Compound  Symmetry  System  Method  Result
CaPd2As2  I4/mmm  +1% biaxial strain in the (001) plane  DFT-PBE  lowest optical phonon frequency at Γ (imaginary shown as negative) 10.52 cm⁻¹
ZnMg2O3  C2/c, No. 15  -  MACE-MPA-0 (machine-learned potential)  ΔE relative to the Immm configuration -1.800 meV/atom